Simulation summary

| crystal | system | functional | remark | summed spin population Σρ(Si) [electrons] | summed spin population Σρ(Sn) [electrons] |
|---|---|---|---|---|---|
| diamond cubic silicon | Sn–vacancy pair, charge -1, spin 1/2, about C2h symmetry | PBEsol on HSE06 geometries | sensitive to the k-mesh | 0.98 | 0.02 |